Calculated properties

The (010) surface of HfTi3N2 in Amm2 was studied in r²SCAN, where its surface energy σ equals 2.35 J/m^2.